orthorhombic Ba1 Hf1 In1 Si2 (#65) by PET-OMAD-S (machine-learned potential) -> enthalpy of formation -0.30 eV per atom
orthorhombic O4 Ru1 V1 (#65), under uniaxial strain of +1.2% in the [001] direction by PBE -> distance from vanadium to the furthest atom in its first coordination sphere 1.916 Å, avg. transverse strain ε_T -0.374 %
tetragonal Ga2 S2 Te1 (#109), +1.2% isotropic strain within the (001) plane by PBEsol -> cell volume per atom 25.6 Å³/atom
rhombohedral ordered Cd0.25Zn0.75S0.25Se0.75 (#160) by PBEsol -> electron effective mass m* 0.09 m_0
monoclinic ordered Zr0.4Ti0.6N (#12), -1.5% isotropic strain within the (001) plane by LDA -> cell volume per atom 9.9 Å³/atom
cubic Au1 Ni2 Sn1 (#225) by PBE -> D(E) averaged from about 0.4 eV below to about 0.4 eV above E_F 0.581 states/eV per atom
monoclinic gallium(III) sulfide by PBEsol -> electron effective mass m* 0.23 m_0
cotunnite-type barium fluoride by PBE -> lattice parameter a 6.791 Å, cell parameter along the b axis 4.109 Å, c-axis length 7.987 Å, ρ_calc 5.225 g/cm³, mean nearest-neighbour distance 2.647 Å [lab value: density = 5.409 g/cm³ (orthorhombic)]